Calculated properties

thermal Ir ALD process (precursor: (1,5-cyclooctadiene)(ethylcyclopentadienyl)iridium(I), reactant: H2, substrate: Ir(211)), doses: 10 Pa for 2 s then 100 Pa for 10 s, with 5 s purges, cod: 1,5-cyclooctadiene
functional: a mean-field microkinetic model on rev-vdW-DF2 (worse than guessing on published processes)
remark: this model missed its lab check; every site acts as a step edge in the model; the precursor already loosens a ligand as it lands; the model has no sink for the precursor's carbon, so any that stays limits growth; self-limited growth
net areal density of Ir atoms added per cycle at 400 °C: 1.4 atoms/nm²